{"compound": "α-cristobalite SiO2(101) surface with a single-silanol density of 4.9 nm⁻²", "system": "reaction O-H* + Ru(tmm)(CO)3 → O-Ru(CO)3(tmm·H)* (Ru(tmm)(CO)3 = tricarbonyl(trimethylenemethane)ruthenium) at a full inhibitor layer of (dimethylamino)trimethylsilane (bound by SiMe3(NMe2) + H* → SiC3H9* + C2H7N; 2.5 per nm²), less one molecule per cell,, 1.63 nm² slab cell, gas phase at 10 Pa", "method": "transition-state theory on HSE06-D3(BJ)//r²SCAN+rVV10", "remark": "not checked against measurements; with estimated vibrations", "Arrhenius activation energy of the reaction from the adsorbed state (250 °C) [eV]": 1.26, "log10 of the rate constant of the reaction from the adsorbed state in s⁻¹ (250 °C)": -0.1, "log10 of the reverse rate constant in s⁻¹ (250 °C)": 2.7, "log10 of the forward rate per site in s⁻¹, ignoring the reverse reaction (250 °C)": -7.1}
{"compound": "bare C54 TiSi2(001) surface", "system": "reaction C4H9S* + H2 → BuSH + H* at a full inhibitor layer of butanethiol (bound by BuSH → C4H9S* + H*; 5.1 per nm²), 1.57 nm² slab cell, gas phase at 10 Pa", "method": "transition-state theory on rev-vdW-DF2//r²SCAN+rVV10", "remark": "r2SCAN+rVV10 missed its lab check on layers' densities and losses; a higher saddle may lie on the way; the slab has a lower form", "Arrhenius activation energy of the reaction from the adsorbed state (250 °C) [eV]": 0.73, "log10 of the rate constant of the reaction from the adsorbed state in s⁻¹ (250 °C)": 2.6, "log10 of the reverse rate constant in s⁻¹ (250 °C)": 10.4, "log10 of the reaction probability per collision (250 °C)": -14.5}
{"compound": "TiN (100), bare", "system": "reaction Ru(acac)2(CO)2 → C12H13O6Ru* + H* (by C-H scission, with the H going to the surface's N; Ru(acac)2(CO)2 = bis(acetylacetonato)dicarbonylruthenium) at a full inhibitor layer of butanethiol (bound by BuSH → C4H9S* + ½ H2; 5.6 per nm²), 1.78 nm² slab cell, gas phase at 10 Pa", "method": "transition-state theory on optB88-vdW//r²SCAN+rVV10", "remark": "not checked against measurements; from a constrained structure, not a true saddle; the inhibitors move aside, over an unknown barrier; the reference layer relaxed to a lower form; with estimated vibrations", "Arrhenius activation energy of the reaction from the adsorbed state (250 °C) [eV]": 5.23, "log10 of the rate constant of the reaction from the adsorbed state in s⁻¹ (250 °C)": -40.6, "log10 of the reaction probability per collision (250 °C)": -54.2}
{"compound": "amorphous HfO2 with 6.7 OH/nm²", "system": "reaction O-H* + Si3H8 → O-SiH(SiH3)2* + H2, 1.19 nm² slab cell, gas phase at 10 Pa", "method": "transition-state theory on HSE06-D3(BJ)//r²SCAN+rVV10", "remark": "r2SCAN+rVV10 missed its lab check on sticking probabilities; one patch of a glass that a learned potential made", "Arrhenius activation energy of the reaction from the adsorbed state (250 °C) [eV]": 1.02, "log10 of the rate constant of the reaction from the adsorbed state in s⁻¹ (250 °C)": 1.2, "log10 of the reverse rate constant in s⁻¹ (250 °C)": -4.4, "log10 of the reaction probability per collision (250 °C)": -6.9}
{"compound": "Ru(0001)-(2×2)-O (0.25 ML, hcp sites)", "system": "reaction Hf(OtBu)4 → Hf(OtBu)3* + OtBu* (Hf(OtBu)4 = tetrakis(tert-butoxo)hafnium), 1.76 nm² slab cell, gas phase at 10 Pa", "method": "transition-state theory on r²SCAN+rVV10", "remark": "this method missed its lab check on sticking probabilities; includes a rearrangement of the surface; the saddle covers only part of the step; the saddle may be that of another motion", "Arrhenius activation energy of the reaction from the adsorbed state (250 °C) [eV]": 0.33, "log10 of the prefactor of the reaction from the adsorbed state in s⁻¹ (250 °C)": 13.7, "log10 of the rate constant of the reaction from the adsorbed state in s⁻¹ (250 °C)": 10.6, "log10 of the forward rate per site in s⁻¹, ignoring the reverse reaction (250 °C)": 4.0}
{"compound": "0.50 ML O/Mo(110) in the (2×1) phase (3-fold hollow sites)", "system": "reaction MoCl5 → MoCl4* + Cl* at a full inhibitor layer of butanethiol (bound by BuSH → C4H9S* + ½ H2; 5.0 per nm²), less one molecule per cell,, 1.82 nm² slab cell, gas phase at 10 Pa", "method": "transition-state theory on optB88-vdW//r²SCAN+rVV10", "remark": "not checked against measurements; an unconfirmed saddle; each molecule is taken to wait as the bound ion; the adsorbed precursor is ionized, so this holds only at about one per cell; the reference layer relaxed to a lower form; with estimated vibrations", "Arrhenius activation energy of the reaction from the adsorbed state (400 °C) [eV]": 0.26, "log10 of the rate constant of the reaction from the adsorbed state in s⁻¹ (400 °C)": 10.4, "log10 of the forward rate per site in s⁻¹, ignoring the reverse reaction (400 °C)": 4.1}
{"compound": "a-MoO3 surface (4.1 OH nm⁻²) representing the native oxide of molybdenum", "system": "reaction C2H3O2* + H2O → AcOH + OH* at a full inhibitor layer of acetic acid (bound by AcOH + OH* → C2H3O2* + H2O; 4.1 per nm²), 1.46 nm² slab cell, gas phase at 10 Pa", "method": "transition-state theory on rev-vdW-DF2//r²SCAN+rVV10", "remark": "r2SCAN+rVV10 missed its lab check on layers' densities and losses; an upper limit; from a constrained structure, not a true saddle; one patch of a glass that a learned potential made; with estimated vibrations", "Arrhenius activation energy of the reaction from the adsorbed state (250 °C) [eV]": 0.50, "log10 of the rate constant of the reaction from the adsorbed state in s⁻¹ (250 °C)": 9.0, "log10 of the reaction probability per collision (250 °C)": -3.6}
{"compound": "(OH + H)/Si(100)-(2×1) (1 OH and 1 H per dimer, all OH on the same side of the row)", "system": "reaction Ru(tmm)(CO)3 → Ru(tmm)(CO)2* + CO (Ru(tmm)(CO)3 = tricarbonyl(trimethylenemethane)ruthenium) at a full inhibitor layer of (dimethylamino)trimethylsilane (bound by SiMe3(NMe2) + H* → SiC3H9* + C2H7N; 3.4 per nm²), 1.18 nm² slab cell, gas phase at 10 Pa", "method": "transition-state theory on optB88-vdW//r²SCAN+rVV10", "remark": "not checked against measurements; a surface atom is drawn up, over an unknown barrier; from a constrained structure, not a true saddle; its electronic state is in doubt; other bonds change too; with estimated vibrations", "Arrhenius activation energy of the reaction from the adsorbed state (250 °C) [eV]": 5.22, "log10 of the rate constant of the reaction from the adsorbed state in s⁻¹ (250 °C)": -37.1, "log10 of the reaction probability per collision (250 °C)": -50.4}
{"compound": "bare W(110) slab", "system": "reaction WF6 → WF5* + F* at a full inhibitor layer of aniline (bound by aniline → C6H6N* + ½ H2; 2.7 per nm²), less one molecule per cell,, 1.48 nm² slab cell, gas phase at 10 Pa", "method": "transition-state theory on optB88-vdW//r²SCAN+rVV10", "remark": "not checked against measurements; with estimated vibrations", "Arrhenius activation energy of the reaction from the adsorbed state (400 °C) [eV]": 0.19, "log10 of the rate constant of the reaction from the adsorbed state in s⁻¹ (400 °C)": 11.8, "log10 of the reverse rate constant in s⁻¹ (400 °C)": 11.1, "log10 of the forward rate per site in s⁻¹, ignoring the reverse reaction (400 °C)": 4.1}
{"compound": "bare Cu(111)", "system": "reaction Ru(EtCp)2 → Ru(EtCp)* + EtCp* (Ru(EtCp)2 = bis(ethylcyclopentadienyl)ruthenium) at a full inhibitor layer of 1,3-diisopropylimidazol-2-ylidene (bound by IiPr → IiPr*; 1.3 per nm²), less one molecule per cell,, 1.48 nm² cell, gas at 10 Pa", "method": "transition-state theory on rev-vdW-DF2//r²SCAN+rVV10", "remark": "not checked against measurements; with estimated vibrations", "Arrhenius activation energy of the reaction from the adsorbed state (250 °C) [eV]": 2.11, "log10 of the rate constant of the reaction from the adsorbed state in s⁻¹ (250 °C)": -6.4, "log10 of the reverse rate constant in s⁻¹ (250 °C)": -0.8, "log10 of the reaction probability per collision (250 °C)": -15.9}
{"compound": "non-crystalline RuO2 skin on Ru(0001) carrying 3.8 OH groups per nm² (native oxide of ruthenium, modelled)", "system": "reaction C2H3O2* + H2 → AcOH + H* at a full inhibitor layer of acetic acid (bound by AcOH + OH* → C2H3O2* + H2O; 3.8 per nm²), 1.57 nm² slab cell, gas phase at 10 Pa", "method": "transition-state theory on optB88-vdW//r²SCAN+rVV10", "remark": "r2SCAN+rVV10 missed its lab check on layers' densities and losses; its electronic state is in doubt; one patch of a glass that a learned potential made", "Arrhenius activation energy of the reaction from the adsorbed state (250 °C) [eV]": 0.77, "log10 of the rate constant of the reaction from the adsorbed state in s⁻¹ (250 °C)": 4.9, "Arrhenius activation energy of desorption of the gaseous product (250 °C) [eV]": 0.63, "log10 of the rate constant of desorption of the gaseous product in s⁻¹ (250 °C)": 12.4, "log10 of the reaction probability per collision (250 °C)": -11.0}
{"compound": "amorphous Al2O3 with 7.2 OH/nm²", "system": "reaction O-H* + MoCl5 → O-MoCl4* + HCl at a full inhibitor layer of phenylphosphonic acid (bound by PhPO3H2 + OH* → PC6H6O3* + H2O; 3.6 per nm²), less one molecule per cell,, 1.11 nm² slab cell, gas phase at 10 Pa", "method": "transition-state theory on r²SCAN+rVV10", "remark": "not checked against measurements; one patch of a glass that a learned potential made; the slab has a lower form; with estimated vibrations", "Arrhenius activation energy of the reaction from the adsorbed state (400 °C) [eV]": 1.28, "log10 of the prefactor of the reaction from the adsorbed state in s⁻¹ (400 °C)": 13.2, "log10 of the rate constant of the reaction from the adsorbed state in s⁻¹ (400 °C)": 3.6, "log10 of the reverse rate constant in s⁻¹ (400 °C)": 12.6, "log10 of the reaction probability per collision (400 °C)": -7.2}